Relaxed structures from a DFT study of these cases:
- an O vacancy with added H near the interface of amorphous Al2O3 on SnO(001)
- an O vacancy near the interface of amorphous Al2O3 on SnO(001)

They can include metastable forms and reference structures, such as a clean host or a free molecule. Learned potentials proposed many of the starting structures, and made any amorphous part.

A periodic cell (Al50HO122Sn48, charge +2, net moment 1 μB), relaxed in HSE06+D3(BJ):
221
Lattice="10.7281 0 0 0 10.7281 0 0 0 28.4067" pbc="T T T"
Sn 4.541 4.601 1.64
Sn 9.953 4.749 1.637
Sn 7.129 7.364 1.635
Sn 1.759 2.042 1.704
Sn 7.112 1.958 1.66
Sn 9.675 10.137 1.67
Sn 1.769 7.473 1.823
Sn 4.258 9.985 1.842
O 8.575 3.371 2.677
O 3.201 6.042 2.698
O 5.647 0.559 2.776
O 0.302 0.771 2.806
O 5.901 5.927 2.793
O 8.586 6.061 2.761
O 5.652 8.608 2.788
O 8.349 8.74 2.848
O 0.301 8.826 2.815
O 2.966 0.657 2.94
O 5.896 3.238 2.901
O 3.217 3.339 2.883
O 0.521 3.454 2.903
O 0.546 6.148 2.891
O 8.325 0.711 2.952
O 2.981 8.688 3.099
Sn 7.254 4.653 3.915
Sn 4.461 1.971 4.014
Sn 9.784 2.088 3.968
Sn 1.882 4.722 3.985
Sn 4.485 7.251 3.987
Sn 9.775 7.422 3.966
Sn 7.02 10.027 3.984
Sn 1.589 10.124 4.059
Sn 1.8 1.941 6.49
Sn 7.16 1.925 6.469
Sn 4.607 4.543 6.477
Sn 9.966 4.674 6.473
Sn 1.819 7.303 6.477
Sn 7.179 7.305 6.498
Sn 4.379 9.895 6.492
Sn 9.726 10.026 6.487
O 5.731 0.515 7.529
O 8.614 3.319 7.549
O 3.258 5.901 7.531
O 0.355 0.645 7.589
O 3.255 3.208 7.63
O 5.945 5.882 7.637
O 8.62 6.003 7.612
O 5.728 8.569 7.64
O 0.366 8.69 7.559
O 3.04 0.527 7.65
O 8.404 0.646 7.71
O 5.931 3.197 7.727
O 0.56 3.327 7.669
O 0.582 6.01 7.692
O 8.415 8.686 7.702
O 3.054 8.563 7.762
Sn 9.834 1.979 8.745
Sn 1.934 4.62 8.742
Sn 1.686 9.957 8.743
Sn 4.501 1.839 8.751
Sn 7.301 4.599 8.752
Sn 4.501 7.207 8.763
Sn 9.87 7.336 8.77
Sn 7.061 9.997 8.787
Sn 1.731 1.62 11.077
Sn 4.661 4.537 11.135
Sn 10.227 4.523 11.236
Sn 7.172 7.227 11.304
Sn 1.9 7.264 11.284
Sn 9.667 9.965 11.265
Sn 4.391 9.868 11.373
Sn 6.987 1.757 11.463
O 0.261 0.627 12.229
O 2.934 0.42 12.321
O 1.028 3.248 12.279
O 6.003 5.644 12.322
O 3.294 5.767 12.267
O 0.393 8.633 12.322
O 5.797 0.291 12.402
O 8.629 5.974 12.406
O 9.032 3.322 12.456
O 0.645 5.936 12.484
O 8.385 0.595 12.629
O 5.793 8.35 12.562
O 8.482 8.624 12.586
H 3.992 2.336 12.743
O 3.912 3.301 12.733
O 3.093 8.439 12.703
Sn 7.445 4.441 13.433
Sn 9.931 7.264 13.364
Sn 2.167 4.43 13.492
Sn 9.9 1.81 13.607
Sn 4.515 7.065 13.647
Sn 1.753 9.944 13.606
Sn 7.028 9.883 13.685
O 10.604 4.716 15.497
Al 10.544 6.709 15.882
O 1.702 6.328 16.157
Sn 4.631 2.805 16.301
Al 1.429 4.599 16.408
O 3.256 8.873 16.368
O 10.699 8.272 16.64
O 8.943 6.097 16.814
Al 9.554 4.452 16.874
O 2.671 3.501 17.052
Al 2.575 7.506 17.119
O 8.563 3.044 17.198
O 3.6 1.034 17.268
O 0.53 1.641 17.307
O 8.842 0.061 17.373
Al 3.865 10.018 17.477
Al 9.779 9.272 17.634
Al 9.614 1.621 17.693
Al 2.137 1.943 17.774
O 5.762 3.66 17.863
O 0.281 4.703 17.934
O 8.184 8.529 18.025
O 5.584 9.465 17.986
Al 7.29 10.2 18.205
Al 8.253 6.801 18.256
O 4.015 6.965 18.252
Al 7.336 2.793 18.576
O 6.555 6.488 18.615
O 1.629 7.168 18.649
O 6.606 1.155 18.696
Al 5.452 7.879 18.807
O 2.784 9.696 18.896
Al 5.833 4.922 19.107
O 10.568 9.443 19.25
O 9.072 1.982 19.338
Al 0.403 5.917 19.267
O 9.337 6.168 19.513
O 2.222 1.853 19.584
Al 3.13 6.22 19.63
O 7.179 4.061 19.835
Al 1.444 8.59 19.847
O 7.682 10.113 19.998
Al 2.833 0.224 20.117
O 1.842 5.004 20.065
O 4.515 5.223 20.252
Al 6.329 0.731 20.463
Al 9.417 9.793 20.545
O 5.617 8.319 20.563
O 4.456 0.565 20.672
Al 2.011 3.3 20.684
O 0.438 7.24 20.736
Al 9.784 2.12 20.89
O 2.939 7.438 20.915
O 1.77 9.904 21.119
O 6.176 2.284 21.345
Al 9.284 6.558 21.317
O 0.472 3.009 21.389
O 8.79 8.336 21.368
Al 7.08 8.958 21.503
O 9.93 0.447 21.55
O 3.508 3.183 21.63
Al 7.183 3.853 21.654
Al 4.397 7.923 21.842
O 8.755 3.121 21.877
O 7.728 5.747 21.866
Al 4.565 1.823 21.952
Al 1.332 6.382 22.049
Al 4.221 4.833 22.135
O 6.695 10.63 22.068
O 10.466 5.508 22.275
O 4.859 6.452 22.611
O 2.517 5.242 22.794
Al 1.994 9.376 22.78
Al 10.033 3.847 22.927
O 5.864 4.293 22.94
O 3.764 9.19 22.906
O 6.684 8.191 23.023
Al 6.579 6.306 23.099
O 1.39 7.759 23.205
Al 10.399 0.583 23.328
O 4.276 1.077 23.496
Al 7.247 0.592 23.568
O 1.198 10.567 23.732
O 10.476 2.264 23.789
O 7.134 2.258 24.036
O 8.859 10.693 23.952
O 8.987 4.343 24.286
Al 4.556 9.925 24.331
Al 5.712 3.307 24.65
O 3.867 3.619 24.564
Al 2.532 4.773 24.556
O 7.02 6.59 24.776
Al 6.798 8.396 24.849
O 6.303 10.349 24.752
Al 1.335 7.383 24.93
Al 3.61 1.767 25.055
O 0.933 4.251 25.065
O 5.01 8.355 25.191
O 2.779 6.371 25.343
Al 8.239 2.942 25.381
O 10.549 6.662 25.39
Al 0.363 2.475 25.491
O 1.973 1.793 25.635
Al 9.954 4.976 25.645
O 3.478 10.584 25.566
O 1.327 8.877 25.743
O 5.172 1.992 25.838
O 6.846 3.99 25.837
Al 8.997 10.562 25.765
Al 1.556 10.693 25.792
O 10.571 0.567 25.894
O 8.369 8.829 25.879
O 7.908 1.145 26.267
Al 6.942 5.672 26.293
Al 4.195 7.167 26.254
Al 6.206 0.7 26.372
O 9.735 3.263 26.359
Al 9.471 7.512 26.589
O 8.649 5.933 26.77
O 5.425 6.18 26.915
O 3.299 8.201 27.366
Al 3.766 9.952 27.387
O 5.423 10.431 27.49
Al 1.477 8.648 27.574
O 2.009 10.37 27.623
O 10.549 8.122 27.781

A periodic cell (Al50HO122Sn48, charge +2, net moment 1 μB), relaxed in HSE06+D3(BJ):
221
Lattice="10.7281 0 0 0 10.7281 0 0 0 28.4067" pbc="T T T"
Sn 9.924 4.754 1.648
Sn 7.145 7.42 1.647
Sn 7.041 2.014 1.67
Sn 1.684 2.06 1.717
Sn 4.51 4.673 1.652
Sn 9.658 10.142 1.689
Sn 1.784 7.493 1.844
Sn 4.236 10.05 1.858
O 8.505 3.398 2.686
O 5.584 0.643 2.821
O 0.241 0.767 2.848
O 3.143 3.385 2.845
O 5.909 6.009 2.794
O 3.215 6.093 2.762
O 8.595 6.086 2.768
O 5.672 8.696 2.786
O 0.317 8.822 2.829
O 2.906 0.702 2.947
O 8.265 0.734 2.916
O 5.827 3.321 2.917
O 0.447 3.449 2.946
O 0.559 6.14 2.881
O 8.366 8.764 2.899
O 2.999 8.736 3.11
Sn 7.225 4.707 3.923
Sn 4.388 2.043 4.021
Sn 9.712 2.099 3.983
Sn 1.844 4.736 4.001
Sn 4.505 7.325 4.005
Sn 9.788 7.428 3.983
Sn 6.999 10.075 3.997
Sn 1.57 10.143 4.079
Sn 1.692 1.954 6.501
Sn 7.075 2.006 6.47
Sn 4.565 4.645 6.47
Sn 9.935 4.661 6.495
Sn 1.852 7.323 6.504
Sn 7.223 7.379 6.496
Sn 4.365 9.991 6.503
Sn 9.731 10.013 6.506
O 3.142 3.281 7.533
O 5.65 0.643 7.603
O 8.335 0.662 7.621
O 8.513 3.34 7.564
O 3.284 5.966 7.625
O 5.965 6.008 7.62
O 8.64 6.024 7.613
O 0.417 8.658 7.576
O 5.789 8.694 7.612
O 0.284 0.611 7.664
O 2.966 0.6 7.656
O 0.456 3.288 7.739
O 5.829 3.328 7.728
O 0.612 5.968 7.678
O 3.116 8.631 7.745
O 8.469 8.704 7.757
Sn 4.382 1.961 8.739
Sn 9.743 1.968 8.764
Sn 1.912 4.62 8.77
Sn 7.252 4.68 8.751
Sn 4.552 7.298 8.775
Sn 9.909 7.325 8.787
Sn 1.691 9.979 8.785
Sn 7.054 10.06 8.768
Sn 7.107 1.918 11.21
Sn 1.79 1.794 11.28
Sn 4.594 4.38 11.275
Sn 10.057 4.463 11.255
Sn 2.041 7.155 11.266
Sn 7.225 7.477 11.268
Sn 9.754 9.924 11.268
Sn 4.338 9.951 11.33
O 3.129 3.18 12.199
O 8.229 0.488 12.34
O 8.519 3.179 12.299
O 0.51 8.489 12.266
O 2.87 0.351 12.369
O 0.789 5.816 12.447
O 8.824 5.835 12.404
O 6.147 6.143 12.438
O 5.894 8.81 12.432
O 0.196 0.481 12.458
O 5.605 0.776 12.519
O 3.448 5.785 12.46
O 3.228 8.448 12.539
O 0.482 3.147 12.58
O 8.588 8.553 12.675
H 4.885 1.32 12.867
Sn 7.32 4.662 13.439
Sn 10.061 7.181 13.355
Sn 2.06 4.391 13.483
Sn 9.759 1.86 13.582
Sn 4.637 7.211 13.622
Sn 1.706 9.87 13.598
Sn 7.125 10.001 13.669
O 10.612 4.688 15.515
Al 10.57 6.684 15.901
O 1.724 6.303 16.174
Sn 4.627 2.786 16.328
Al 1.45 4.57 16.404
O 3.261 8.862 16.404
O 10.699 8.248 16.657
O 8.955 6.078 16.826
Al 9.569 4.434 16.897
O 2.687 3.484 17.083
Al 2.594 7.484 17.137
O 8.569 3.032 17.218
O 3.609 1.022 17.293
O 0.537 1.635 17.305
O 8.852 0.043 17.392
Al 3.873 10.004 17.506
Al 9.621 1.606 17.704
Al 9.788 9.253 17.652
Al 2.14 1.927 17.797
O 5.765 3.642 17.88
O 0.298 4.689 17.948
O 8.191 8.513 18.042
O 5.596 9.452 18.006
Al 7.302 10.185 18.228
Al 8.266 6.783 18.268
O 4.031 6.944 18.271
Al 7.346 2.778 18.594
O 6.568 6.471 18.629
O 6.617 1.141 18.715
O 1.643 7.155 18.667
Al 5.467 7.863 18.823
O 2.795 9.685 18.924
Al 5.841 4.908 19.122
Al 0.417 5.902 19.28
O 10.579 9.43 19.266
O 9.087 1.966 19.353
O 9.351 6.153 19.526
O 2.222 1.837 19.605
Al 3.142 6.205 19.649
O 7.188 4.047 19.849
Al 1.456 8.577 19.864
O 7.695 10.1 20.018
Al 2.84 0.212 20.144
O 1.854 4.991 20.084
O 4.528 5.208 20.272
Al 6.339 0.718 20.483
O 5.63 8.304 20.58
Al 9.431 9.78 20.564
O 4.465 0.555 20.692
Al 2.02 3.289 20.704
O 0.45 7.227 20.752
Al 9.795 2.107 20.906
O 2.951 7.424 20.935
O 1.776 9.89 21.141
Al 9.298 6.546 21.332
O 6.187 2.272 21.362
O 0.482 2.997 21.408
O 8.803 8.323 21.384
Al 7.093 8.945 21.52
O 9.942 0.435 21.569
O 3.517 3.171 21.648
Al 7.194 3.841 21.669
O 8.765 3.108 21.893
O 7.74 5.735 21.88
Al 4.41 7.911 21.86
Al 4.577 1.814 21.971
Al 1.345 6.37 22.066
O 6.705 10.617 22.086
Al 4.232 4.822 22.154
O 10.477 5.496 22.291
O 4.872 6.44 22.63
O 2.529 5.23 22.814
Al 2.005 9.362 22.802
Al 10.044 3.835 22.942
O 3.776 9.178 22.923
O 5.876 4.279 22.956
O 6.697 8.179 23.039
Al 6.593 6.295 23.115
O 1.402 7.745 23.224
Al 10.412 0.572 23.347
O 4.289 1.067 23.514
Al 7.259 0.581 23.584
O 10.489 2.254 23.807
O 1.211 10.556 23.751
O 8.871 10.683 23.969
O 7.147 2.246 24.054
O 8.999 4.332 24.303
Al 4.569 9.914 24.349
O 3.88 3.609 24.582
Al 2.545 4.763 24.576
Al 5.725 3.296 24.667
O 7.034 6.579 24.792
O 6.316 10.338 24.768
Al 6.811 8.385 24.866
Al 1.348 7.371 24.95
Al 3.623 1.756 25.073
O 0.946 4.241 25.086
O 5.022 8.344 25.206
Al 8.252 2.931 25.399
O 2.793 6.361 25.365
O 10.561 6.652 25.408
Al 0.376 2.465 25.509
O 3.492 10.575 25.583
O 1.985 1.783 25.65
Al 9.967 4.966 25.662
O 1.343 8.866 25.76
Al 9.009 10.551 25.782
Al 1.569 10.683 25.806
O 10.582 0.557 25.909
O 5.185 1.982 25.857
O 6.858 3.98 25.854
O 8.382 8.819 25.895
O 7.921 1.135 26.287
Al 6.955 5.662 26.309
Al 4.209 7.16 26.275
Al 6.219 0.689 26.389
O 9.747 3.252 26.377
Al 9.483 7.502 26.607
O 8.661 5.923 26.788
O 5.442 6.176 26.934
O 3.315 8.196 27.387
Al 3.778 9.949 27.407
O 5.44 10.415 27.504
Al 1.491 8.641 27.592
O 2.019 10.364 27.636
O 10.565 8.11 27.798

A periodic cell (Al50HO122Sn48, charge +1), relaxed in HSE06+D3(BJ):
221
Lattice="10.7281 0 0 0 10.7281 0 0 0 28.4067" pbc="T T T"
Sn 7.153 1.962 1.673
Sn 1.8 2.053 1.72
Sn 4.565 4.62 1.659
Sn 9.975 4.745 1.653
Sn 7.125 7.363 1.651
Sn 9.684 10.137 1.685
Sn 1.76 7.484 1.832
Sn 4.265 10.007 1.852
O 8.62 3.362 2.697
O 3.203 6.066 2.694
O 5.676 0.571 2.765
O 0.334 0.772 2.789
O 5.904 5.941 2.827
O 8.589 6.053 2.756
O 5.638 8.62 2.782
O 0.291 8.823 2.828
O 5.94 3.252 2.892
O 3.262 3.359 2.898
O 0.566 3.455 2.905
O 0.548 6.148 2.897
O 8.338 8.734 2.851
O 3 0.677 2.965
O 8.356 0.704 2.969
O 2.971 8.713 3.085
Sn 7.278 4.656 3.939
Sn 4.503 1.989 4.033
Sn 9.826 2.082 3.986
Sn 1.904 4.734 4.003
Sn 4.481 7.271 4.002
Sn 9.771 7.418 3.984
Sn 7.029 10.032 3.999
Sn 1.601 10.134 4.075
Sn 1.86 1.943 6.516
Sn 7.224 1.928 6.508
Sn 4.64 4.572 6.514
Sn 10.003 4.659 6.51
Sn 1.804 7.305 6.507
Sn 7.161 7.304 6.517
Sn 4.383 9.924 6.513
Sn 9.734 10.018 6.507
O 5.772 0.543 7.523
O 3.259 5.925 7.546
O 0.407 0.628 7.56
O 3.327 3.226 7.647
O 8.683 3.304 7.604
O 8.618 5.987 7.604
O 5.695 8.578 7.614
O 0.341 8.678 7.579
O 3.084 0.55 7.708
O 8.457 0.628 7.746
O 6.001 3.229 7.72
O 0.633 3.319 7.661
O 5.947 5.905 7.691
O 0.579 6.002 7.723
O 8.395 8.667 7.693
O 3.024 8.593 7.751
Sn 4.563 1.863 8.778
Sn 9.898 1.954 8.79
Sn 1.968 4.619 8.782
Sn 7.337 4.61 8.786
Sn 4.488 7.239 8.797
Sn 9.851 7.328 8.793
Sn 1.688 9.964 8.769
Sn 7.07 9.993 8.815
Sn 1.815 1.604 11.133
Sn 4.811 4.497 11.272
Sn 10.222 4.513 11.258
Sn 1.881 7.193 11.329
Sn 7.108 7.311 11.343
Sn 9.617 9.982 11.32
Sn 7.167 1.891 11.361
Sn 4.457 9.991 11.373
O 0.308 0.6 12.21
O 5.876 0.465 12.325
O 1.079 3.218 12.303
O 3.269 5.729 12.335
O 8.621 5.909 12.307
O 0.267 8.604 12.331
O 2.976 0.401 12.438
O 9.099 3.239 12.458
O 0.618 5.891 12.537
O 5.93 5.885 12.452
O 5.652 8.553 12.564
O 8.46 0.572 12.729
O 2.953 8.367 12.728
O 8.343 8.577 12.653
H 4.09 2.343 12.881
O 3.946 3.3 12.858
Sn 7.378 4.357 13.36
Sn 9.84 7.213 13.352
Sn 2.177 4.411 13.523
Sn 9.997 1.792 13.635
Sn 1.714 9.886 13.616
Sn 4.477 7.128 13.67
Sn 6.969 10.021 13.693
O 10.578 4.717 15.474
Al 10.511 6.695 15.854
O 1.673 6.324 16.146
Sn 4.609 2.81 16.274
Al 1.424 4.582 16.34
O 3.223 8.874 16.372
O 10.674 8.248 16.643
Al 9.53 4.44 16.84
O 8.918 6.083 16.812
O 2.654 3.498 17.058
Al 2.554 7.493 17.098
O 8.547 3.03 17.193
O 3.584 1.028 17.275
O 0.519 1.608 17.327
O 8.821 0.053 17.366
Al 3.842 10.014 17.47
Al 9.757 9.263 17.617
Al 9.599 1.611 17.685
Al 2.124 1.941 17.77
O 5.746 3.655 17.854
O 0.261 4.682 17.91
O 8.162 8.522 18.02
O 5.562 9.46 17.984
Al 8.237 6.791 18.245
O 4 6.956 18.245
Al 7.268 10.193 18.188
Al 7.314 2.788 18.556
O 6.539 6.483 18.617
O 1.617 7.157 18.644
O 6.588 1.149 18.688
Al 5.434 7.871 18.795
O 2.768 9.683 18.897
Al 5.815 4.915 19.094
Al 0.385 5.896 19.231
O 10.547 9.441 19.237
O 9.054 1.966 19.333
O 9.325 6.161 19.503
O 2.21 1.846 19.586
Al 3.109 6.211 19.616
O 7.16 4.053 19.826
Al 1.415 8.588 19.827
O 7.66 10.105 19.987
Al 2.818 0.216 20.109
O 1.821 4.997 20.061
O 4.497 5.213 20.243
Al 6.316 0.724 20.451
Al 9.396 9.79 20.529
O 5.596 8.31 20.557
O 4.442 0.555 20.668
Al 1.997 3.293 20.676
O 0.419 7.24 20.726
Al 9.771 2.112 20.878
O 2.92 7.409 20.924
O 1.754 9.893 21.111
O 6.163 2.275 21.339
Al 9.286 6.557 21.302
O 0.46 2.999 21.387
O 8.774 8.332 21.355
O 9.915 0.439 21.542
Al 7.064 8.95 21.489
O 3.494 3.175 21.626
Al 7.173 3.845 21.64
Al 4.381 7.91 21.835
Al 4.552 1.815 21.944
O 8.744 3.113 21.868
O 7.725 5.74 21.857
Al 1.333 6.378 22.025
Al 4.211 4.827 22.121
O 6.683 10.622 22.059
O 10.463 5.501 22.264
O 4.855 6.442 22.605
O 2.511 5.234 22.787
Al 1.981 9.364 22.77
Al 10.028 3.84 22.911
O 5.855 4.283 22.929
O 3.751 9.18 22.899
O 6.678 8.184 23.013
Al 6.576 6.3 23.086
O 1.38 7.748 23.196
Al 10.391 0.574 23.316
O 4.265 1.069 23.489
Al 7.239 0.581 23.557
O 1.188 10.556 23.722
O 10.466 2.254 23.782
O 8.852 10.684 23.944
O 7.126 2.247 24.025
O 8.982 4.333 24.274
Al 4.544 9.915 24.327
Al 2.525 4.766 24.547
Al 5.703 3.298 24.637
O 3.858 3.609 24.56
O 6.293 10.339 24.74
O 7.016 6.582 24.765
Al 6.789 8.387 24.838
Al 1.326 7.374 24.921
Al 3.603 1.755 25.052
O 0.927 4.24 25.059
O 5.001 8.344 25.177
O 2.77 6.363 25.336
Al 8.233 2.932 25.367
O 10.54 6.653 25.378
Al 0.356 2.463 25.482
O 1.965 1.783 25.628
Al 9.947 4.966 25.635
O 3.473 10.578 25.564
O 1.327 8.865 25.738
O 5.167 1.983 25.83
O 6.84 3.981 25.821
Al 8.991 10.551 25.757
Al 1.553 10.681 25.793
O 10.565 0.555 25.888
O 8.36 8.82 25.867
Al 4.186 7.161 26.246
O 7.902 1.136 26.254
O 9.726 3.252 26.347
Al 6.934 5.662 26.28
Al 6.201 0.69 26.361
Al 9.461 7.501 26.579
O 8.641 5.921 26.757
O 5.415 6.169 26.895
O 3.297 8.194 27.364
Al 3.762 9.946 27.408
O 5.425 10.415 27.475
Al 1.471 8.634 27.578
O 2 10.359 27.619
O 10.54 8.113 27.764

A periodic cell (Al50HO122Sn48, net moment 1 μB), relaxed in HSE06+D3(BJ):
221
Lattice="10.7281 0 0 0 10.7281 0 0 0 28.4067" pbc="T T T"
Sn 7.07 1.926 1.729
Sn 4.523 4.587 1.717
Sn 9.925 4.702 1.702
Sn 7.141 7.332 1.706
Sn 9.678 10.087 1.722
Sn 1.724 2.008 1.761
Sn 1.808 7.432 1.865
Sn 4.279 9.963 1.896
O 8.527 3.331 2.753
O 3.22 6.008 2.819
O 5.629 0.544 2.892
O 0.275 0.727 2.873
O 3.166 3.314 2.935
O 5.908 5.907 2.862
O 8.592 6.016 2.855
O 0.559 6.106 2.93
O 5.69 8.588 2.865
O 8.384 8.701 2.928
O 0.333 8.783 2.853
O 2.94 0.636 2.992
O 8.303 0.666 3
O 5.843 3.224 2.974
O 0.471 3.41 2.982
O 3.011 8.663 3.174
Sn 9.748 2.039 4.032
Sn 7.23 4.62 3.991
Sn 9.804 7.383 4.025
Sn 4.414 1.952 4.084
Sn 1.851 4.687 4.054
Sn 4.497 7.243 4.07
Sn 7.028 9.991 4.06
Sn 1.592 10.084 4.112
Sn 1.732 1.922 6.542
Sn 7.105 1.884 6.531
Sn 4.544 4.546 6.54
Sn 9.921 4.619 6.527
Sn 7.159 7.268 6.535
Sn 4.346 9.895 6.54
Sn 1.796 7.288 6.552
Sn 9.706 9.976 6.553
O 5.678 0.501 7.624
O 8.549 3.253 7.599
O 3.218 5.907 7.638
O 0.354 8.647 7.639
O 5.722 8.554 7.637
O 2.989 0.539 7.692
O 0.308 0.605 7.658
O 3.172 3.22 7.663
O 0.489 3.286 7.733
O 5.909 5.877 7.689
O 8.586 5.942 7.659
O 0.545 5.967 7.729
O 8.354 0.577 7.753
O 5.861 3.189 7.754
O 3.046 8.585 7.801
O 8.403 8.623 7.755
Sn 4.421 1.842 8.808
Sn 9.774 1.927 8.818
Sn 1.873 4.589 8.822
Sn 7.245 4.567 8.796
Sn 4.488 7.213 8.829
Sn 9.838 7.284 8.826
Sn 7.022 9.94 8.837
Sn 1.669 9.955 8.826
Sn 4.642 4.45 11.176
Sn 1.772 1.767 11.265
Sn 7.069 1.855 11.308
Sn 9.961 4.498 11.256
Sn 7.139 7.141 11.325
Sn 1.896 7.207 11.266
Sn 9.656 9.957 11.272
Sn 4.334 9.82 11.376
O 0.261 0.549 12.326
O 3.297 5.818 12.282
O 0.34 8.576 12.322
O 3.446 3.108 12.399
O 0.618 3.197 12.444
O 8.569 3.21 12.391
O 0.624 5.9 12.428
O 8.676 5.897 12.368
O 2.933 0.437 12.528
O 5.63 0.462 12.465
O 8.31 0.494 12.531
O 5.999 5.607 12.464
O 5.731 8.439 12.468
O 8.425 8.528 12.575
O 3.028 8.478 12.652
H 6.072 2.958 13.36
Sn 9.905 7.209 13.353
Sn 2.024 4.465 13.49
Sn 9.815 1.858 13.6
Sn 1.613 9.877 13.643
Sn 7.027 9.873 13.647
Sn 7.337 4.496 13.735
Sn 4.46 7.094 13.665
Sn 4.38 1.718 13.755
O 10.516 4.588 15.627
Al 10.431 6.547 15.876
O 1.537 6.285 16.053
O 3.109 8.82 16.405
Al 1.393 4.564 16.534
O 0.126 8.222 16.662
O 8.974 6.082 16.915
Al 1.902 7.745 16.946
O 2.6 3.487 16.994
Al 9.567 4.411 17.107
O 8.906 0.067 17.306
O 0.573 1.631 17.311
O 8.666 3 17.588
Al 9.891 9.314 17.637
Al 3.887 9.806 17.574
O 5.844 4.058 17.665
Al 2.199 2.02 17.798
O 3.401 0.721 17.878
Al 9.713 1.541 17.887
O 8.332 8.562 17.959
O 5.674 9.428 17.967
O 0.317 4.738 18.056
Al 7.356 10.236 18.18
Al 6.99 3.001 18.38
Al 8.384 6.872 18.374
O 4.392 6.713 18.48
O 1.752 7.132 18.642
O 6.733 1.257 18.696
O 6.781 6.656 18.898
Al 5.759 5.166 19.009
Al 5.56 7.925 18.963
O 3.071 9.342 19.088
O 10.725 9.454 19.205
Al 0.52 5.949 19.365
O 9.604 1.254 19.604
O 9.48 6.217 19.58
O 2.227 1.972 19.659
Al 3.255 6.193 19.683
Al 3.032 0.303 19.802
O 7.095 4.103 19.803
Al 1.602 8.603 19.919
O 7.695 10.138 19.962
O 1.913 5.046 20.183
O 4.581 5.169 20.412
Al 9.554 10.104 20.444
Al 6.44 0.799 20.459
O 4.577 0.615 20.634
O 5.7 8.417 20.688
Al 2.112 3.335 20.788
O 0.564 7.307 20.765
O 3.012 7.386 21.02
Al 10.001 2.042 21.075
O 1.911 10.023 21.068
O 8.951 8.493 21.297
O 6.261 2.313 21.415
Al 9.427 6.709 21.352
Al 7.24 9.029 21.517
O 0.585 3.088 21.565
Al 7.259 3.904 21.567
O 10.079 0.42 21.825
O 3.575 3.192 21.781
O 8.862 3.172 21.807
Al 4.636 1.82 21.948
O 7.882 5.828 21.887
Al 4.477 7.945 21.895
Al 1.501 6.452 22.056
O 6.859 10.699 22.089
Al 4.353 4.865 22.2
O 10.595 5.614 22.325
O 5 6.511 22.705
Al 2.11 9.5 22.721
Al 10.122 3.932 22.894
O 2.644 5.311 22.878
O 3.869 9.235 22.944
O 6.022 4.342 22.988
Al 6.738 6.368 23.118
O 6.908 8.258 23.074
O 1.508 7.867 23.209
Al 10.509 0.591 23.544
O 4.399 1.098 23.533
Al 7.381 0.63 23.597
O 1.375 10.629 23.815
O 10.507 2.319 23.886
O 7.297 2.287 24.104
O 8.942 10.7 24.093
O 9.129 4.418 24.31
Al 4.675 9.996 24.334
O 4.004 3.686 24.623
Al 2.669 4.843 24.604
Al 5.868 3.366 24.652
O 7.148 6.647 24.82
O 6.417 10.413 24.804
Al 1.464 7.46 24.913
Al 6.936 8.454 24.876
Al 3.74 1.844 25.067
O 1.084 4.317 25.165
O 5.142 8.425 25.237
Al 8.396 3.011 25.388
O 2.903 6.45 25.388
O 10.687 6.734 25.43
Al 0.498 2.566 25.525
O 3.607 10.632 25.604
O 2.098 1.848 25.664
Al 10.098 5.043 25.665
Al 1.69 0.014 25.773
O 1.444 8.925 25.783
O 10.689 0.592 25.904
O 5.299 2.053 25.861
O 6.99 4.044 25.868
Al 9.086 10.61 25.874
O 8.479 8.87 25.991
Al 7.073 5.727 26.318
Al 4.329 7.224 26.278
Al 6.316 0.756 26.406
O 8.021 1.187 26.404
O 9.864 3.333 26.409
Al 9.608 7.564 26.634
O 8.784 5.989 26.82
O 5.557 6.24 26.965
O 3.426 8.253 27.413
Al 3.881 10.009 27.362
Al 1.605 8.705 27.573
O 5.51 10.534 27.571
O 2.133 10.423 27.656
O 10.691 8.161 27.849
